First-principles data

We ran ωB97M-V//ωB97X-D3(BJ) on the gas-phase dissociation TaBr2⁺ → TaBr + Br⁺ (remark: not checked against measurements; includes a large, rough spin-orbit shift; a ground state's spin is unsure) and found that its dissociation energy at 0 K is 8.33 eV. When the gas-phase dissociation ZrMeF3⁺ → ZrF3⁺ + CH3 is calculated with ωB97M-V//ωB97X-D3(BJ) (remark: not checked against measurements), the dissociation energy at 0 K is 1.29 eV. We ran ωB97M-V//ωB97X-D3(BJ) on the unimolecular decomposition of the free TaOI cation to I + TaO⁺ (remark: not checked against measurements; includes a large, rough spin-orbit shift) and found that its dissociation energy at 0 K is 3.07 eV. We ran ωB97M-V//ωB97X-D3(BJ) on the gas-phase dissociation nPr⁻ → C3H6 + H⁻ (parent molecule: propyl radical) (remark: not checked against measurements; the ion is at best metastable) and found that its dissociation energy at 0 K is 0.55 eV. We ran ωB97M-V//ωB97X-D3(BJ) on the gas-phase dissociation GeMe2(OH)2⁺ → GeMe2(OH) + OH⁺ (remark: not checked against measurements) and found that its dissociation energy at 0 K is 8.00 eV. We ran ωB97M-V//ωB97X-D3(BJ) on the gas-phase dissociation ZnEt2(AsH3)⁻ → ZnEt(AsH3)⁻ (as loosely held pieces) + C2H5 (remark: not checked against measurements; the ion is at best metastable) and found that its dissociation energy at 0 K is 1.69 eV. When the gas-phase dissociation SiCl3(NMe2)⁻ → SiCl3 + NMe2⁻ is calculated with ωB97M-V//ωB97X-D3(BJ) (remark: not checked against measurements), the dissociation energy at 0 K is 3.92 eV. We ran ωB97M-V//ωB97X-D3(BJ) on the gas-phase dissociation In(NEtMe)3⁻ → In(NEtMe)2 + NEtMe⁻ (remark: not checked against measurements) and found that its dissociation energy at 0 K is 2.64 eV. We ran ωB97M-V//ωB97X-D3(BJ) on the gas-phase dissociation BCl3(OH2)⁻ (in loosely held pieces) → BCl3⁻ + H2O (remark: not checked against measurements) and found that its dissociation energy at 0 K is 0.74 eV. When the unimolecular decomposition of the free AlH2Br cation to H + AlHBr⁺ is calculated with ωB97M-V//ωB97X-D3(BJ) (remark: not checked against measurements), the dissociation energy at 0 K is 0.41 eV. When the gas-phase dissociation Ru(PhEt)(C4H6)⁻ → Ru(PhEt)⁻ + 1,3-C4H6 (PhEt: ethylbenzene, ligand: butadiene) is calculated with ωB97M-V//ωB97X-D3(BJ) (remark: not checked against measurements; the ion is at best metastable), the dissociation energy at 0 K is 2.53 eV. We ran ωB97M-V//ωB97X-D3(BJ) on the gas-phase dissociation Sb(vinyl)Cl2⁺ → Sb(vinyl)Cl + Cl⁺ (remark: not checked against measurements) and found that its dissociation energy at 0 K is 7.05 eV. We ran ωB97M-V//ωB97X-D3(BJ) on the gas-phase dissociation RhCp(CO)(PMe3)⁻ → RhCp(PMe3)⁻ + CO (remark: not checked against measurements; far from the other functionals; the ion is at best metastable; a dipole-bound anion wouldn't show in this basis) and found that its dissociation energy at 0 K is 1.48 eV. We ran ωB97M-V//ωB97X-D3(BJ) on the gas-phase dissociation GeCpCl3⁻ → GeCl3 + Cp⁻ (remark: not checked against measurements) and found that its dissociation energy at 0 K is 2.21 eV. When the gas-phase dissociation WH2F⁻ → WH2⁻ + F is calculated with ωB97M-V//ωB97X-D3(BJ) (remark: not checked against measurements), the dissociation energy at 0 K is 6.13 eV. We ran ωB97M-V//ωB97X-D3(BJ) on the gas-phase dissociation TiCl3(NEt2)⁺ → TiCl2(NEt2)⁺ (rearranged) + Cl (remark: not checked against measurements; the ion is at best metastable) and found that its dissociation energy at 0 K is 2.86 eV.